Q: What does DFT-r2SCAN give for interfacial diffusion of B at the Rh(111)/Ti(0001) coincidence interface (matched at 16:13 surface cells, rotated by 13.9°, Ti strained by 1.6% and 1.6%) (remark: this method missed its lab check; an idealized interface)?
A: The ΔE(B_i) relative to the most stable B state there is 0.00 eV.